r2SCAN gives the (100) surface of Fe2RhAu (I4/mmm) (3.8 Å film) (remark: doubtful: this method may have relaxed the cell to another structure than the given one) a vacuum work function of 4.49 eV.
vdW-DF2 gives the (11-20) AlIn3N3P surface (P3m1, #156) (5.3 Å thick) (remark: doubtful: it includes the strain energy of another functional's geometry) a specific surface energy of 0.66 J m⁻².
bond-order (force field) gives ordered Cd0.6Zn0.4Te (I-4m2, #119) a B0 of 44 GPa.
HSE12s gives the (10-11) Al4Pt2Ti surface (R-3m, #166) (10.9 Å thick) a density of states within about 0.2 eV of the Fermi energy of 0.254 states/eV per atom, a spin polarization P close to the Fermi level of -11.49 % and a maximum atom-resolved spin moment of 0.939 Bohr magnetons.
r2SCAN gives the (110) Co3Fe4Ni2Pt surface (P4mm, #99) (8.0 Å thick) a total magnetic moment per atom of 1.92 Bohr magnetons per atom.
PBEsol gives the (311) Au3Cu surface (Pm-3m, #221) (7.2 Å thick) a vacuum work function of 5.02 eV.
r2SCAN gives Bi2HfMgNi2 (I-42d, #122) (remark: without LO-TO splitting) an ω_max(Γ) of 234 cm^-1.
LAK predicts that a Bi substitutional on Si in Al4PtSi (P4/mmm, #123) (on 1 of 4 sublattice sites) has a density of states within about 0.4 eV of the Fermi energy of 0.259 states/eV per atom.
HSE06 predicts that Al5Ni4Ta (P4/mmm, #123) has a density of states within about 0.2 eV of the Fermi energy of 0.283 states/eV per atom.
HSE06 gives a (11-20) film of NaTiS2 (about 10 Å thick) a calculated band gap of 0.00 eV.
PBEsol+SOC predicts that a (001) film of Ba2CoN2 (about 13 Å thick (on the ordered crystal's own axes), with C for the outermost N) has an ionization energy of 2.37 eV.
rSCAN predicts that AlO3Sr (Pm-3m, #221) has a V/N of 10.9 Å³/atom.